| crystal | symmetry | case | functional | remark | result |
|---|---|---|---|---|---|
| Mo2PbSn3 | Fmm2, #42 | - | HSE06 hybrid DFT | - | bulk modulus B 129 GPa |
| Ge3O2Se4 | P1, #1 | +1.2% (010) biaxial strain | r2SCAN meta-GGA | - | V/N 23.6 Å³ per atom |
| InAlSn2 | P4/mmm | - | r2SCAN meta-GGA | - | electronic DOS in a window of about ±0.2 eV centered on the Fermi energy 0.421 states/eV per atom; average band velocity magnitude at E_F 11.92 10⁵ m/s; free-carrier plasma energy averaged over all directions 9.611 eV; basal-plane Drude plasma energy ħω_p 10.39 eV; unscreened plasma frequency along c 7.819 eV; orientationally averaged ρλ figure of merit 7.769 10⁻¹⁶ Ω m² |
| InNbSn | Cmcm, #63 | - | r²SCAN+SOC | - | electronic DOS in a window of about ±0.2 eV centered on the Fermi energy 0.336 states/eV per atom |
| Ga2PSb | Cm | on the lattice of Ga2AsSb | r2SCAN meta-GGA | - | nearest-neighbor distance averaged over all atoms 2.482 Å; average of the 4 shortest interatomic distances from the P site 2.453 Å |
| CuAg2Al | I4/mmm | - | HSE06 hybrid DFT | doubtful: it relaxed to a cell whose proportions differ from the given one's by over 8%; without LO-TO splitting | highest Γ-point phonon frequency 239 cm^-1 |
| AuNbTiZr | Cmm2, #35 | - | HSE06 hybrid DFT | - | computed electronic band gap 0.00 eV |
| F8MgNbO2V | Cm, #8 | - | LDA+U | - | mixing enthalpy with respect to C2/m MgV2O2F8 and C2/m MgNb2O2F8 1.034 meV per atom |
| ordered Hf0.5Zr0.25Ti0.25O2 | Cmm2, #35 | - | DD-RSH-CAM | - | computed electronic band gap 5.52 eV |
| Al4Mo3Rh | Cmmm, #65 | - | HSE06 hybrid DFT | doubtful: it includes the strain energy of another functional's geometry | heat of formation -0.36 eV/atom |
| Ga9Mo2Ti | Fmmm, #69 | - | WC | - | electronic DOS in a window of about ±0.4 eV centered on the Fermi energy 0.418 states/eV per atom |
| F6HfSr | R-3m, #166 | - | PET-MAD-S 1.6+D3(BJ) (machine-learned potential) | doubtful: the cell is unstable against strain in DFT | Hill shear modulus 15.66 GPa; VRH Young's modulus 43.54 GPa; ν (Hill average) 0.390; polycrystalline longitudinal sound velocity 3.909 km/s; transverse elastic wave velocity in the polycrystal 1.659 km/s; θ_D from the mean sound velocity 232.4 K |
| CaCd2Mg2 | I4/mmm, #139 | - | HSE12s | - | frequency of the lowest Γ-point optical mode (negative values denote imaginary frequencies) 70.61 cm^-1 |
| AsAu2BBa | I4mm, #107 | - | r2SCAN meta-GGA | - | electronic DOS in a window of about ±0.2 eV centered on the Fermi energy 0.282 states/eV per atom; free-carrier plasma energy averaged over all directions 2.749 eV; basal-plane Drude plasma energy ħω_p 3.291 eV; unscreened plasma frequency along c 1.002 eV; orientationally averaged ρλ figure of merit 35.03 10⁻¹⁶ Ω m²; ρ_0λ within the basal plane 25.79 10⁻¹⁶ Ω m² |
| ordered Hf0.5Ti0.5NbGe | I4mm, #107 | - | WC+SOC | - | electronic DOS in a window of about ±0.2 eV centered on the Fermi energy 0.523 states/eV per atom |
| ordered Ba0.25Sr0.5Ca0.25Se | P2/m, #10 | uniaxially strained by -1% along [100] | HSE06 hybrid DFT | without LO-TO splitting | highest Γ-point phonon frequency 187 cm^-1 |
| CGe3Si4 | Amm2, #38 | 12 GPa | r2SCAN meta-GGA | - | V/N 16.7 Å³ per atom |
| FO2Pd | C2221, #20 | - | HSE06 hybrid DFT | - | frequency of the lowest Γ-point optical mode (negative values denote imaginary frequencies) 93.18 cm^-1 |
| BaO7Si2Zr | C2, #5 | in the unit cell of SrZrSi2O7 | r²SCAN+D3(BJ) | - | frequency of the lowest Γ-point optical mode (negative values denote imaginary frequencies) -36.27 cm^-1; average high-frequency dielectric constant 3.336; mean long-wavelength refractive index 1.827 |
| GeRb2Se4Zn | I-42m, #121 | -1% (100) biaxial strain | r2SCAN meta-GGA | without LO-TO splitting | highest Γ-point phonon frequency 285 cm^-1 |
| As2Ga2In5P5 | R3m, #160 | 2 GPa | DFT (PBEsol) | - | V/N 23.9 Å³ per atom |
| cadmium(II) telluride (CdTe) | - | uniaxially strained by +4.5% along [110] | SCAN+rVV10 | - | total energy per atom referenced to zero strain 6.719 meV per atom; applied uniaxial stress (σ > 0 for tension) 1.703 GPa |
| AgCu5 | P4/mmm, #123 | 20 GPa | r²SCAN+D3(BJ) | - | electronic DOS in a window of about ±0.2 eV centered on the Fermi energy 0.264 states/eV per atom |
| AsGaIn2N2 | P3m1, #156 | shear strain of +4.5% between the [1-100] and [11-20] directions | r2SCAN meta-GGA | - | frequency of the lowest Γ-point optical mode (negative values denote imaginary frequencies) 58.31 cm^-1 |